Calculated properties

HSE06 on r2SCAN geometries gives an O atom (bonded to 2 In and 1 Ga; to 3 In and 1 Ga without the defect; 2.68 Å from the defect) at interstitial H (charge -1; as H on metal; nearest metals In at 1.8 Å, In at 1.9 Å, Ga at 3.1 Å, Ga at 3.2 Å and Zn at 3.4 Å) in amorphous InGaZnO4 (remark: such values missed their lab check; a learned potential made the glass; usually not the lowest form at this charge; includes a lasting rearrangement of the glass) a quadrupole coupling C_Q of ¹⁷O of 5.35 MHz.